Simulation summary

r2SCAN+DMFT at 600 K with a fixed double counting predicts that ScFeCo2 (space group R-3m, #166) has a resistivity's change with a tenth of the assumed scattering rate of 7 %, a paramagnet's power factor at 600 K by DMFT of 0.1 μW/(cm K²) and a paramagnet's electronic thermal conductivity at 600 K by DMFT of 13.4 W/(m K). DFT (r2SCAN) gives CsRe3O6F10 (space group P-1) a net moment of 0.00 μB per atom. hybrid DFT (HSE06) predicts that In2V2O7 (space group C2/m, #12) has a computed band gap of 1.28 eV. DFT (r2SCAN) gives TiPtZn2 (space group F-43m, #216) a net moment of 0.00 μB per atom.